DFT results

Compound; Symmetry; System; Method; Result
OZn2; P4_2/mmc; -; DFT (r2SCAN); "crystallographic density D_x 5.45 g/cm³; decomposition energy (negative if stable) 263 meV atom⁻¹; cohesive energy of the solid 2.76 eV atom⁻¹; DOS(E_F) 0.12 per eV per atom"
Ga2O4SeTi; Ibam; -; r2SCAN+U+rVV10; "crystallographic density D_x 5.17 g/cm³; decomposition energy (negative if stable) 53 meV atom⁻¹; DOS(E_F) 0.03 per eV per atom"
VRuAs; Pnma; -; DFT (r2SCAN); "crystallographic density D_x 8.60 g/cm³; cohesive energy of the solid 5.06 eV atom⁻¹; DOS(E_F) 0.145 per eV per atom"
AlO2Pt3; R-3m; -; DFT (r2SCAN); "crystallographic density D_x 14.34 g/cm³; decomposition energy (negative if stable) 169 meV atom⁻¹; cohesive energy of the solid 5.69 eV atom⁻¹; DOS(E_F) 0.64 per eV per atom"
GaMn2Po; P4/nmm; -; DFT (r2SCAN); "crystallographic density D_x 7.33 g/cm³; decomposition energy (negative if stable) 73 meV atom⁻¹; cohesive energy of the solid 3.06 eV atom⁻¹; DOS(E_F) 0.53 per eV per atom"
Bi2Ge2MnNiO12Sr2; Cc; -; DFT (r2SCAN); "crystallographic density D_x 7.54 g/cm³; decomposition energy (negative if stable) 78 meV atom⁻¹; cohesive energy of the solid 4.84 eV atom⁻¹"
BrCrPo; P2_1/m; -; r2SCAN+rVV10; "crystallographic density D_x 6.84 g/cm³; decomposition energy (negative if stable) -29 meV atom⁻¹; cohesive energy of the solid 3.17 eV atom⁻¹"
NZnZr2; Cmcm; -; DFT (r2SCAN); "crystallographic density D_x 6.97 g/cm³; decomposition energy (negative if stable) 27 meV atom⁻¹; cohesive energy of the solid 5.56 eV atom⁻¹; DOS(E_F) 0.48 per eV per atom"
Fe2GaIr; P4/mmm; -; DFT (r2SCAN); "crystallographic density D_x 11.79 g/cm³; decomposition energy (negative if stable) 36 meV atom⁻¹; cohesive energy of the solid 5.07 eV atom⁻¹; DOS(E_F) 0.48 per eV per atom"
CrS4Zn2; C2/m; -; r2SCAN+rVV10; "crystallographic density D_x 3.91 g/cm³; decomposition energy (negative if stable) 176 meV atom⁻¹; cohesive energy of the solid 3.56 eV atom⁻¹"
Br2F9Nb3O2; P-1; -; rev-vdW-DF2; "crystallographic density D_x 3.75 g/cm³; decomposition energy (negative if stable) 29 meV atom⁻¹"
Cu8P7; P-3m1; no spin; r2SCAN+rVV10; "crystallographic density D_x 5.47 g/cm³; cohesive energy of the solid 3.86 eV atom⁻¹; DOS(E_F) 0.435 per eV per atom"
AlCo4; I4/m; -; DFT (r2SCAN); "crystallographic density D_x 7.69 g/cm³; decomposition energy (negative if stable) 91 meV atom⁻¹; cohesive energy of the solid 4.62 eV atom⁻¹; DOS(E_F) 0.63 per eV per atom"
Cs2O7Se2; C2/c; -; DFT (r2SCAN); "crystallographic density D_x 3.92 g/cm³; decomposition energy (negative if stable) -27 meV atom⁻¹; cohesive energy of the solid 3.61 eV atom⁻¹"
CoN4VW; P3m1; -; DFT (r2SCAN); "crystallographic density D_x 8.13 g/cm³; decomposition energy (negative if stable) 74 meV atom⁻¹; cohesive energy of the solid 5.73 eV atom⁻¹; DOS(E_F) 0.11 per eV per atom"
Sc2MoO6; P21/c; -; DFT (r2SCAN); "crystallographic density D_x 4.63 g/cm³; decomposition energy (negative if stable) 22 meV atom⁻¹; cohesive energy of the solid 6.50 eV atom⁻¹"
Rh8Sb4Tm3; Fm-3m; -; DFT (r2SCAN); "crystallographic density D_x 11.39 g/cm³; decomposition energy (negative if stable) 25 meV atom⁻¹; DOS(E_F) 0.54 per eV per atom"
TaPtTe3; C2/m; -; r2SCAN+rVV10; "crystallographic density D_x 9.82 g/cm³; decomposition energy (negative if stable) 181 meV atom⁻¹; cohesive energy of the solid 4.68 eV atom⁻¹; DOS(E_F) 0.39 per eV per atom"
Bi2SnTe5; R-3m; -; r2SCAN+rVV10; "crystallographic density D_x 7.24 g/cm³; decomposition energy (negative if stable) 32 meV atom⁻¹; cohesive energy of the solid 2.85 eV atom⁻¹; DOS(E_F) 0.14 per eV per atom"
Bi3In3Na2; P3m1; -; DFT (r2SCAN); "crystallographic density D_x 6.44 g/cm³; decomposition energy (negative if stable) 17 meV atom⁻¹; cohesive energy of the solid 2.26 eV atom⁻¹; DOS(E_F) 0.08 per eV per atom"
Ir3Ni4SeTa2; Cmmm; -; r2SCAN+rVV10; "crystallographic density D_x 15.28 g/cm³; decomposition energy (negative if stable) 379 meV atom⁻¹; cohesive energy of the solid 6.33 eV atom⁻¹; DOS(E_F) 0.81 per eV per atom"
Ga2MoSi; Cmcm; -; DFT (r2SCAN); "crystallographic density D_x 6.77 g/cm³; cohesive energy of the solid 4.11 eV atom⁻¹; DOS(E_F) 0.36 per eV per atom"
Mg3O5Ti; P-1; -; DFT (r2SCAN); "crystallographic density D_x 3.61 g/cm³; decomposition energy (negative if stable) 29 meV atom⁻¹; cohesive energy of the solid 5.76 eV atom⁻¹"
NOPZr2; Pnnm; -; r2SCAN+rVV10; "crystallographic density D_x 5.62 g/cm³; decomposition energy (negative if stable) 6 meV atom⁻¹; cohesive energy of the solid 6.91 eV atom⁻¹"